DD-r2SCAN gives W at an interstitial site in cubic gallium(III) arsenide (most stable geometry for each charge state) an E(0/+1) - E_VBM of 0.91 eV, a rate of change with pressure of ET − EV for the (+1/0) level of -13 meV/GPa and a rate of change with pressure of EC − ET for the (+1/0) level of 127 meV/GPa.